DFT results

rhombohedral Cs2O (space group #166) by r2SCAN+rVV10 → energy per unit area required to peel a layer from the bulk 12.2 meV/Å², exfoliation energy E_exf 60 meV per atom, ionization potential of the 2D sheet 1.82 eV, monolayer electron affinity χ 0.83 eV
GeIrTe4 (space group C2/m) by r2SCAN+rVV10 → energy per unit area required to peel a layer from the bulk 30.3 meV/Å², exfoliation energy E_exf 141 meV per atom, E_exf (unrelaxed layer) 40.6 meV/Å², exfoliation energy relative to a lower-energy bulk stacking 31.1 meV/Å², monolayer density of states at the Fermi level 0.33 per eV per atom
monoclinic ZrGeF6 (space group #13) by r2SCAN+rVV10 → energy per unit area required to peel a layer from the bulk 19.1 meV/Å², exfoliation energy E_exf 48 meV per atom, E_exf (unrelaxed layer) 23.1 meV/Å², ionization potential of the 2D sheet 7.63 eV, monolayer electron affinity χ 2.42 eV
InSbS (space group C2/m) by r2SCAN+rVV10 → energy per unit area required to peel a layer from the bulk 18.5 meV/Å², exfoliation energy E_exf 97 meV per atom, ionization potential of the 2D sheet 5.57 eV, monolayer electron affinity χ 3.42 eV
orthorhombic Cd(NH2)I (space group #51) by r2SCAN+rVV10 → energy per unit area required to peel a layer from the bulk 17.4 meV/Å², exfoliation energy E_exf 53 meV per atom, ionization potential of the 2D sheet 5.81 eV, monolayer electron affinity χ 2.66 eV
BaSr3Pd (space group Cmc21) by r2SCAN+rVV10 → energy per unit area required to peel a layer from the bulk 47.5 meV/Å², exfoliation energy E_exf 295 meV per atom, monolayer WF 2.47 eV, monolayer thickness t (top to bottom atomic plane) 5.17 Å, interlayer spacing in the crystal 7.59 Å
monoclinic Sb2OSe2 (space group #12) by r2SCAN+rVV10 → energy per unit area required to peel a layer from the bulk 25.1 meV/Å², exfoliation energy E_exf 108 meV per atom, ionization potential of the 2D sheet 5.27 eV
triclinic YPSe2S2 (space group #2) by r2SCAN+rVV10 → energy per unit area required to peel a layer from the bulk 15.2 meV/Å², exfoliation energy E_exf 54 meV per atom, ionization potential of the 2D sheet 6.34 eV, monolayer electron affinity χ 4.27 eV
Ca3Pt (space group Cmcm) by r2SCAN+rVV10 → energy per unit area required to peel a layer from the bulk 58.3 meV/Å², exfoliation energy E_exf 277 meV per atom, monolayer density of states at the Fermi level 0.53 per eV per atom, monolayer WF 2.82 eV, monolayer thickness t (top to bottom atomic plane) 4.38 Å
trigonal NbSe2 (space group #164) by r2SCAN+rVV10 → energy per unit area required to peel a layer from the bulk 24.7 meV/Å², exfoliation energy E_exf 87 meV per atom, monolayer density of states at the Fermi level 0.47 per eV per atom, monolayer WF 5.10 eV, M_tot (monolayer) 0.43 μB per formula unit
orthorhombic In2S3 (space group #36) by r2SCAN+rVV10 → energy per unit area required to peel a layer from the bulk 18.2 meV/Å², exfoliation energy E_exf 46 meV per atom, ionization potential of the 2D sheet 7.11 eV, monolayer electron affinity χ 4.76 eV
rhombohedral Ti3VTe8 (space group #166) by r2SCAN+rVV10 → energy per unit area required to peel a layer from the bulk 20.0 meV/Å², exfoliation energy E_exf 81 meV per atom, exfoliation energy relative to a lower-energy bulk stacking 22.6 meV/Å², monolayer density of states at the Fermi level 0.55 per eV per atom, monolayer WF 5.11 eV
HfW2O8 (space group P-3m1) by r2SCAN+rVV10 → energy per unit area required to peel a layer from the bulk 34.9 meV/Å², exfoliation energy E_exf 96 meV per atom, ionization potential of the 2D sheet 9.32 eV
monoclinic CoSeO3·H2O (space group #14) by r2SCAN+U+rVV10 → energy per unit area required to peel a layer from the bulk 16.1 meV/Å², exfoliation energy E_exf 27 meV per atom, ionization potential of the 2D sheet 5.83 eV, monolayer electron affinity χ 2.27 eV
orthorhombic ordered Sn0.5Ge0.5S (space group #26) by r2SCAN+rVV10 → energy per unit area required to peel a layer from the bulk 32.6 meV/Å², exfoliation energy E_exf 137 meV per atom, work function difference ΔΦ between the two faces of the monolayer 0.44 eV
trigonal NiCo2Te6 (space group #162) by r2SCAN+rVV10 → energy per unit area required to peel a layer from the bulk 36.8 meV/Å², exfoliation energy E_exf 153 meV per atom, monolayer density of states at the Fermi level 0.38 per eV per atom, monolayer WF 5.09 eV, monolayer thickness t (top to bottom atomic plane) 2.89 Å